First-principles data

Q: What does r2SCAN+rVV10 give for the reaction Si-H + HBr → Si-Br + H2 of one molecule with one Si-H bond in a-SiCN:H with 39 at.% H (modeled as Si36N22C28H54) (at one 1.5 Å bond picked for a low transition state, with the attacked Si bonded to 1 H, 1 N and 2 C, and the leaving H to 1 Si, in the product) (remark: the glass is a bond-switching model)?
A: The distance from the attacked Si to the molecule's Br is 2.28 Å.

Q: What does detailed balance with unit sticking on RPBE//rev-vdW-DF2 give for SiH2F2 adsorbed on W(110) (remark: the same calculation in rev-vdW-DF2 missed its lab check on binding energies)?
A: The log10 of the desorption rate constant in s⁻¹ (200 °C) is -1.0, the log10 of the desorption rate constant in s⁻¹ (300 °C) is 2.0 and the log10 of the desorption rate constant in s⁻¹ (400 °C) is 4.2.

Task: estimate the BEEF-vdW on rev-vdW-DF2 geometries result for an ordered monolayer of the silanetriol C8H20O3Si (O-H* + R-Si(OH)3 → O-Si(OH)2R* + H2O, R = octyl) on 4H-SiC(0001), with one OH on each top Si atom (remark: not checked against measurements; on the hexagonally stacked one of this polytype's two terraces; the silanes aren't cross-linked; a small difference, which magnifies errors).
Answer: reaction energy per added molecule (on going from 3.49 to 4.07 per nm², negative if favourable) 0.1 eV and reaction energy per added molecule (on going from 4.07 to 4.88 per nm², negative if favourable) 3.9 eV

Task: estimate the transition-state theory on r2SCAN+rVV10 result for the reaction Si-C + H2O → Si-OH + H-C of one molecule with one Si-C bond in amorphous silicon oxycarbide with 9% C and no H (modelled as Si42C10O64) (at one 1.89 Å bond picked as typical, with the attacked Si bonded to 2 O and 2 C, and the leaving C to 4 Si at angles of 84°, 103° and 112° to the bond) (remark: not checked against measurements; the glass is a bond-switching model; no tunnelling or back reaction).
Answer: log10 of the prefactor in s⁻¹ (including the zero-point term, 25 °C) 14.3, log10 of the rate constant in s⁻¹ (once the molecule is beside the bond, 400 °C) -5.0, log10 of the rate per bond in s⁻¹ (in equilibrium with the gas at 1 bar, 400 °C) -13.6, log10 of the prefactor in s⁻¹ (including the zero-point term, 400 °C) 13.1, log10 of the rate constant in s⁻¹ (once the molecule is beside the bond, 900 °C) 2.3 and log10 of the rate per bond in s⁻¹ (in equilibrium with the gas at 1 bar, 900 °C) -5.9

Q: What does r2SCAN+rVV10//rev-vdW-DF2 give for the reaction Si(CH3)2(N(C(CH3)(NCH3))(CH3))* → Si(CH3)(N(C(CH3)(NCH3))(CH3))* + CH3* on Ni(111) (remark: not checked against measurements)?
A: The reaction energy (each species adsorbed separately) is -0.04 eV.

Task: estimate the harmonic transition-state theory on optB88-vdW//rev-vdW-DF2 result for the surface reaction CH2CCHC(CH2)O* → CH2CCHCCH2* + O* on the Si-terminated PtSi(011) surface (axes b < a < c) (remark: the same calculation in rev-vdW-DF2 missed its lab check on barriers; the surface itself rearranges).
Answer: log10 of the backward rate constant in s⁻¹ (300 °C, per site at unit coverages) 2.1

Q: What does HSE06+rVV10 on r2SCAN+rVV10 geometries give for single Co atom on freestanding 1H-phase WS2 monolayer with two S vacancies on opposite faces at nearest sites (adsorption site, 79-atom periodic sheet)?
A: The highest filled level relative to the vacuum (on the atom's side) is -5.60 eV and the lowest empty level relative to the vacuum (on the atom's side) is -4.14 eV.

Q: What does HSE06-D3(BJ)//r2SCAN+rVV10 give for the reaction [C4H9S]* + MoO2Cl2 → Cl* + [C4H9S]MoO2Cl at a full inhibitor layer of butanethiol (bound by BuSH + OH* → C4H9S* + H2O; 3.1 per nm²) on amorphous Ta2O5 with 4.7 OH per nm² (1.27 nm² cell) (remark: not checked against measurements; an unconfirmed saddle; one patch of a glass that a learned potential made; the slab has a lower form)?
A: The transition-state energy (relative to the separated reactants) is -0.64 eV and the activation barrier (from the adsorbed state) is 0.50 eV.

Q: What does LAK on r2SCAN geometries give for an O atom (bonded to 1 In, 1 Ga and 1 Zn; 2.60 Å from the defect) at interstitial H (charge -1; as H on metal; nearest metals In at 1.9 Å, Ga at 2.0 Å, Ga at 2.1 Å, Ga at 2.8 Å and Zn at 3.4 Å) in amorphous In-Ga-Zn oxide (In:Ga:Zn = 4:2:3) (remark: such values missed their lab check; a learned potential made the glass; usually not the lowest form at this charge)?
A: The quadrupole coupling C_Q of ¹⁷O is 5.24 MHz.

Task: estimate the TASK on r2SCAN geometries result for Si3Ge in the P-4m2 structure with 4.17% In occupancy of the Si sublattice (1.5×10²¹ cm⁻³) (ordered alloy, periodic array of neutral dopants, site beside 2 Si and 2 Ge, at the undoped r2SCAN lattice, site symmetry mm2, no spin-orbit coupling) (remark: the same calculation in HSE06 missed its lab check; another form is close in energy, and other methods may prefer it; the mass is rough, as the band is strongly mixed).
Answer: optical effective mass of the holes 0.349 m_e and unscreened plasma energy 2.44 eV

Q: What does rev-vdW-DF2 give for the dissociation of Al(CH3CH(CH2)CH3)3F* into Al(CH3CH(CH2)CH3)2F* and CH3CH(CH2)CH3* on Al-terminated Al3Ti(110) (remark: this method missed its lab check; an earlier saddle may be higher; only an estimate, as no saddle converged)?
A: The activation barrier from the adsorbed reactant is 0.43 eV.

Task: estimate the r2SCAN+rVV10 result for an inhibitor layer of (diethylamino)trimethylsilane (bound by SiMe3(NEt2) → SiC7H18N* + ½ H2) on bare TiN(100) (1.78 nm² cell, 0.6 molecules per nm²) (remark: this layer may not form).
Answer: mean length of the C-Ti bonds to the surface 2.19 Å, mean length of the N-Ti bonds to the surface 2.62 Å, mean Bader charge of a molecule's largest adsorbed fragment -0.61 e and change in the cell's dipole moment from the uninhibited surface (positive if its positive end points outward) 0.04 e Å